DFT results

crystal & space group & case & theory & remark & result & lab value \\
\hline
Ti2VGe2 & P4/mbm & (101) surface, 9.3 Å thick layer & hybrid DFT (HSE06) & - & density of states within about 0.2 eV of the Fermi energy 0.424 states/eV per atom & - \\
V4Al5 & I4/mmm & - & DFT (r2SCAN) & - & mean atomic volume 14.2 Å³/atom & - \\
MgLa2YN & P4/mmm & neutral La vacancy, 30 atoms/cell & DFT (r2SCAN) & - & mean outward relaxation of the nearest neighbours around the defect 0.168 Å; greatest distance moved by any host atom 0.251 Å & - \\
LaRhGa & P4/nmm & - & PET-MAD-S 1.6 (machine-learned potential) & without LO-TO splitting & highest-frequency Γ mode without LO–TO splitting 203 1/cm & - \\
PdP2S6 & C2 & 2D form, layer count 2 & HSE06+D3 & - & cleavage energy Ecl 0.23 J/m² & - \\
Ca2MgCu2 & P-3m1 & - & DFT-LDA & - & density of states within about 0.4 eV of the Fermi energy 0.686 states/eV per atom & - \\
CaPdAgSi2 & I-4m2 & - & DFT (r2SCAN) & - & heat of formation -0.53 eV atom⁻¹ & - \\
Fe3Pt5 & P2/m & Al substituting for Pt (site 4 of 4), 1 in 20 & DFT (r2SCAN) & - & density of states within about 0.4 eV of the Fermi energy 0.599 states/eV per atom; spin polarisation in the vicinity of the Fermi level 2.73 %; total spin magnetic moment of the cell 0.683 Bohr magnetons; maximum site-projected spin moment 3.398 Bohr magnetons & - \\
SnGe3 & P-6m2 & P substituting for Ge (site 4 of 6), 1 in 36 & vdW-DF3-opt1 & doubtful: it includes the strain energy of another functional's geometry & energy of substitution 0.15 eV & - \\
Ca4MgIn3 & R-3m & - & DFT (r2SCAN) & - & bulk modulus 35 GPa & - \\
PbCO2Cl & C2/m & (110) surface, 4.1 Å thick layer & BLYP & - & ionization potential (IP) 6.65 eV & - \\
BaPdNiGa & R3m & - & DFT (PBEsol) & - & mean atomic volume 21.6 Å³/atom & - \\
CoNi7Ge4 & Pm & neutral Ni vacancy (site 5 of 7), 24 atoms/cell & DFT (r2SCAN) & - & mean outward relaxation of the nearest neighbours around the defect -0.017 Å; greatest distance moved by any host atom 0.059 Å & - \\
α-quartz germanium oxide & P3121 & - & HSEsol & - & calculated maximum bandgap in the neighbourhood of the Fermi energy 5.373 eV; calculated E_gap (HOMO-LUMO) 5.373 eV & band gap 6.6 eV (hexagonal, quartz type) \\
Hf3NbAl2C2 & P3m1 & neutral C on the Al site (next to 6 Al and 6 Hf), 32-site supercell, all Δμ = 0 relative to the elemental phases & DFT (r2SCAN) & - & ΔEf 3.35 eV & - \\
La2Ga2Te2SeS & Pm & - & PET-MAD-S 1.6+D3(BJ) (machine-learned potential) & - & bulk modulus 49 GPa & - \\